* WTa3C4 (Amm2): GGA-PBEsol Debye temperature derived from elastic moduli 341.1 K
* Ba2NbSnO6 (Fm-3m): MACE-MPA-0 (machine-learned potential) Debye temperature derived from elastic moduli 440.7 K